Simulation summary

When an O atom (bonded to 1 In and 2 Ga; 3.08 Å from the defect) at an O vacancy (charge 0; the missing O was bonded to 3 Ga; nearest metals Ga at 1.4 Å, Ga at 1.6 Å, Ga at 2.3 Å, In at 3.2 Å and In at 3.7 Å) in amorphous In-Ga-O with In:Ga = 1:2 is calculated with r2SCAN meta-GGA (remark: such values missed their lab check; a learned potential made the glass; includes a lasting rearrangement of the glass), the quadrupole coupling C_Q of ¹⁷O is 4.09 MHz and the field-gradient asymmetry η is 0.64. When diffusion of interstitial Au in InP (indium phosphide) (path: the lowest for long-range travel, charge +1) is calculated with HSE06 hybrid DFT (remark: a rival form or path lies close; the same calculation in r2SCAN missed its lab check), the migration volume (positive if pressure raises the barrier) is -2.4 Å³, the slope of the migration barrier with tensile biaxial strain in the (001) plane (minimum over orientations) is 5 meV/%, the slope of the migration barrier with tensile biaxial strain in the (001) plane (maximum over orientations) is 12 meV/%, the slope of the migration barrier with tensile strain under uniaxial stress along [110] (minimum over orientations) is -17 meV/% and the slope of the migration barrier with tensile strain under uniaxial stress along [110] (maximum over orientations) is 22 meV/%. When Rh on Si's site in 3C-SiC (F-43m) (3C polytype, charge 0, spin 1/2, about C3v symmetry) is calculated with DD-PBE0 on HSE06 geometries, the net spin on all the C atoms is 0.42 electrons, the net spin on all the Rh atoms is 0.29 electrons and the net spin on all the Si atoms is 0.29 electrons. When the Ni_Ti defect in rutile titanium dioxide (P4_2/mnm) (charge -1, spin 1/2, about C2h symmetry, nucleus: Ti with 6 O at 1.86 to 2.01 Å, 3.53 Å from the atom with the most spin, mean of 4 alike) is calculated with DD-PBE0 on HSE06 geometries (remark: not checked against measurements), the quadrupole coupling eQVzz/h of ⁴⁷Ti is -23.4 MHz. When the aluminum recoil atom in AlN (aluminum nitride) (P6_3mc) (wurtzite, coordinated by 4 N, 192-atom supercell at 0 K, recoil direction about 3° from [10-10] and 59° from the direction to a bonded neighbor, impact parameter 0.5 Å with the N atom 3.6 Å ahead) is calculated with r2SCAN molecular dynamics (remark: not checked against measurements), the energy stored in the relaxed damage (after a recoil of 97.2 eV) is 11.48 eV and the energy stored in the relaxed damage (after a recoil of 106 eV) is 11.48 eV. When the gas-phase formation of SiCl(OCH3)3 and HCl from SiCl2(OCH3)2 and CH3OH by protonolysis is calculated with r2SCAN-D4//ωB97X-D3(BJ), the reaction enthalpy at 298 K is -21.7 kJ/mol. When BP:Si (F-43m, [Si] = 1.3×10²¹ cm⁻³, 3.12% of the P sublattice) (neutral dopants on a regular lattice, r2SCAN cell of the dopant-free crystal, SOC off) is calculated with TASK on r2SCAN geometries (remark: not checked against measurements), the number of free holes per dopant is 1. We ran DFT-LDA on Ba-doped polar orthorhombic HfO2 (Pca2₁) with Ba on 6.25% of cation sites and charge-compensating vacancies on 3.12% of O sites ((111) layer biaxially strained by +2%, one Hf30Ba2O62 quasirandom cell, no configurational averaging) (remark: not checked against measurements) and found that its lattice constant a is 5.218 Å, its lattice constant b is 5.018 Å and its lattice constant c is 5.094 Å. We ran r2SCAN-D4//ωB97X-D3(BJ) on the gas-phase formation of HfF2I2 and HF from HfF3I and HI by protonolysis (remark: the same calculation in ωB97M-V missed its lab check on activation energies; the saddle lies below the separated products) and found that its activation enthalpy at 298 K (from separated reactants, singlet path) is 20.5 kJ/mol. When interstitial F at the coincidence interface of Si-terminated CoSi2(111) with β-Si3N4(0001) (Γ = 1/0.49 atoms/nm², 4:1 interface supercell, twisted by 0°, Si3N4 lattice strained -1.2% and -1.2%) is calculated with r2SCAN meta-GGA (remark: not checked against measurements; an idealized interface, with no sites tried inside the Si3N4; depends on the coverage, as the cell is narrow), the segregation energy from its most stable form, which pushes one Co off its site into an interstice, in bulk CoSi2 (negative if bound) (most stable site) is -1.81 eV. When a Sc_Zr-H_i pair in monoclinic zirconia (charge -1, spin 1/2, about C1 symmetry, nucleus: Zr with 7 O at 2.13 to 2.26 Å, with the most spin) is calculated with r2SCAN on HSE06 geometries (remark: hardly checked against measurements for such a metal; this charge is never the stable one; much of the isotropic part may be the PAW potential's error; the isotropic part is numerically unsure by about 3 MHz; the orbital term is left out, and may be large; the isotropic part lacks core polarization; in a test radical the isotropic part was over 25% off the all-electron value), the isotropic ⁹¹Zr hyperfine coupling a is 59.9 MHz. We ran DD-RSH-CAM on Er replacing Pb in ordered PbZr0.5Ti0.5O3 (R3m) (Wyckoff 3a site, 9-fold coordinated by O, mean neighbour distance 2.77 Å) and found that its distance from the Er atom to its nearest neighbour, O (charge +1) is 2.22 Å, its displacement of the Er atom from the lattice site (charge +1) is 0.46 Å, its distance from the Er atom to its nearest neighbour, O (charge 0) is 2.26 Å and its displacement of the Er atom from the lattice site (charge 0) is 0.52 Å. We ran r2SCAN with HSE06 band edges + a polaron self-interaction correction on K on Zr's site in HfZrO4 (Cmmm) (remark: the host's gap may be too narrow; the carriers probably lie mostly on the host's atoms) and found that its transition level above valence band (-2/-3) is 1.10 eV and its transition level below conduction band (-2/-3) is 4.20 eV. We ran r2SCAN + Kubo-Greenwood on PBEsol geometries on randomly placed Mo atoms on Ir sites in Ir (Fm-3m) (2.9 per 100 lattice sites, atoms at rest, averaged over directions) (remark: spin-orbit coupling, which is left out, would probably raise it) and found that its residual resistivity is 5.5 μΩ cm and its residual resistivity per defect concentration is 1.9 μΩ cm per % of sites. When aqueous-phase oxidation of the Si-Si bond of SiH3-SiH3 (Si cluster model) by HO2⁻ (no further explicit waters, etchant at 1 mol/L, an alternative to the lowest path found, multistep oxidation) is calculated with ωB97M-V/SMD//B3LYP-D4 (remark: this method missed its lab check; with so few waters the barrier may be far off), the Gibbs energy barrier at 25 °C (largest rise from the reactants or any minimum reached first) is 32.8 kJ/mol. When an H on metal at an O vacancy holding one H (charge +1) in amorphous indium gallium zinc oxide with an atomic ratio of In:Ga:Zn = 2:1:2 is calculated with LAK on r2SCAN geometries (remark: such values missed their lab check, which had only other elements; a learned potential made the glass; some sites include a lasting rearrangement of the glass), the size of the quadrupole coupling C_Q of ²H (mean over 21 sites) is 0.064 MHz, the size of the quadrupole coupling C_Q of ²H (lowest of 21 sites) is 0.035 MHz, the size of the quadrupole coupling C_Q of ²H (highest of 21 sites) is 0.091 MHz, the scatter (1σ) of the size of the quadrupole coupling C_Q of ²H (over 21 sites) is 0.018 MHz, the size of the quadrupole coupling C_Q of ²H (mean over the 4 sites where it's bonded to 1 Ga and 1 Zn) is 0.077 MHz and the size of the quadrupole coupling C_Q of ²H (mean over the 3 sites where it's bonded to 1 In and 1 Zn) is 0.064 MHz. We ran LC-ωPBE-D3(BJ)/SMD//B3LYP-D4 on the aqueous oxidation of the Si-Ge bond of Si(OH)2-Ge on an edge of a ten-atom cage cut from silicon and capped with H, as on a (100) face, with Si elsewhere (a cluster model of SiGe) by HO2⁻ (3 further explicit waters, etchant at 1 mol/L, multistep oxidation) (remark: this method missed its lab check; ωB97M-V's barriers for Ge and SiGe are far above those from measured etch rates) and found that its Gibbs energy barrier at 25 °C (largest rise from the reactants or any minimum reached first) is 55.5 kJ/mol and its log10 of the Eyring rate per bond in s⁻¹ (25 °C, 1 mol/L of etchant) is 3.1. When Mn on In's site in bixbyite In2O3 (Ia-3) (on the In site with 6 O neighbours at a mean 2.18 Å, net spin 3 μB at charge +1 and 4 μB at charge 0, in a metastable form at charge 0) is calculated with DD-r2SCAN (remark: the host also self-traps holes; such barriers missed their lab check, and real ones can be far lower), the Marcus capture barrier (hole capture at charge 0) is 0.15 eV. When a N_Si-S_Si pair in Si (silicon) (charge 0, spin 1/2, about C3v symmetry, nucleus: Si with 1 N at 1.83 Å and 3 Si at 2.36 to 2.42 Å, 4.58 Å from the atom with the most spin, mean of 3 alike) is calculated with PBEsol on HSE06 geometries (remark: the cell is far too small for this state; sensitive to the k-mesh; rough, as it's sensitive to the k-mesh; the isotropic part lacks core polarization), the isotropic ²⁹Si hyperfine coupling a is -4.56 MHz and the axial ²⁹Si hyperfine coupling b (A∥ = a + 2b) is -1.21 MHz. When a lone Nb adatom at a step of V(110) whose edge runs along a close-packed row is calculated with transition-state theory on RPBE with PBEsol's prefactor (remark: the same calculation in r2SCAN+rVV10 missed its lab check on barriers; the prefactor is assumed, and may be tenfold off; only a scale, as the barrier is under 3 kT), the rate per path of descending the step by exchange (400 °C) is 1.8e+11 s⁻¹. When cyclo[CCH2CH2CHCHCH2CH2CH]* + O* → cyclo[CCH2CH2CHCHCH2CHCH]* + OH* on Rh(100) is calculated with harmonic transition-state theory on rev-vdW-DF2 (remark: this method missed its lab check on barriers), the log10 of the forward rate constant in s⁻¹ (200 °C, per site at unit coverages) is 2.8, the log10 of the forward rate constant in s⁻¹ (300 °C, per site at unit coverages) is 4.5, the log10 of the forward rate constant in s⁻¹ (400 °C, per site at unit coverages) is 5.7 and the log10 of the backward rate constant in s⁻¹ (300 °C, per site at unit coverages) is -0.5. When the aqueous conversion of [Cu(C4H4O4)(H2O)2]⁻ (seesaw, singlet, ligand bound by 2 carboxyl O) to [Cu(C4H4O4)(H2O)2]⁻ (T-shaped, singlet, ligand bound by 1 carboxyl O) (ligand, in any protonation state: succinate) is calculated with ωB97M-V/SMD//B3LYP-D4 with 12 explicit outer waters and a learned potential's vibrations (remark: not checked against measurements; unsure by about 10 kJ/mol), the standard Gibbs energy change at 25 °C is 11.0 kJ/mol. When the reaction ZrCl4(g) + 13/6 [AlI3]2(g) + 13/2 H2(g) → ZrAl3(s) + 4/3 AlCl3(g) + 13 HI(g) is calculated with RPBE//rev-vdW-DF2 (remark: this method missed its lab check, putting depositions too far uphill), the electronic reaction energy is 12.71 eV, the reaction free energy with each gas at 1 bar (200 °C) is 8.97 eV, the reaction free energy with each gas at 1 bar (300 °C) is 8.29 eV and the reaction free energy with each gas at 1 bar (400 °C) is 7.62 eV. When BF3 adsorbed on bare Ti(0001) (coverage 0.84 per nm², intact) is calculated with vdW-DF2 (remark: the same calculation in r2SCAN+rVV10 missed its lab check; at best metastable, as a reacted form is lower in r2SCAN+rVV10), the adsorption energy (negative if bound) is -1.09 eV.